Simulation summary

We ran GGA-PBEsol on L11 NiCu in R-3m (remark: doubtful) and found that its density of states N(E) averaged over approximately EF ± 0.2 eV is 0.842 states/eV per atom, its spin polarisation in the vicinity of the Fermi level is -20.62 % and its highest spin magnetic moment among all atomic sites is 0.165 μ_B. When the (11-20) surface of NbSiC2 in R3m (4.8 Å film) is calculated with DFT-LDA, the density of states N(E) averaged over approximately EF ± 0.2 eV is 0.278 states/eV per atom.